First-principles data

HfTi2Si (space group Cmcm)
functional: r²SCAN
unscreened free-carrier plasma energy ħω_p: 3.24 eV
lowest principal unscreened plasma frequency: 1.92 eV
energy of the lowest-lying plasmon: 17.91 eV
−ε<sub>1</sub>/ε<sub>2</sub> at 633 nm: 0.17
solar absorptivity of the opaque material: 45 %
daylight transmittance of a 10 nm film: 27 %

Ir1 Pd3 V2 (space group Pmm2, no. 25)
functional: r²SCAN
modulus of rigidity (G): 81.6 GPa
Young's modulus of elasticity: 216 GPa
Poisson coefficient: 0.32
crystal density: 11.9 g/cm3
B: 204 GPa
universal anisotropy index A^U: 1.4